Simulation summary

compound & space group & case & theory & result \\
\hline
hexagonal BeCe$_{2}$As$_{2}$Te & No. 187 & at 6 GPa & r2SCAN & largest single-site spin moment (m$_{max}$) 0.931 Bohr magnetons \\
orthorhombic MnFe$_{2}$Pt$_{4}$Ni$_{5}$ & No. 47 & - & PET-OMat-S (machine-learned potential) & bulk modulus K 177 GPa \\